Within r2SCAN, Sr6AgGa in I4/mmm is found to have a V/N of 42 Å³ per atom.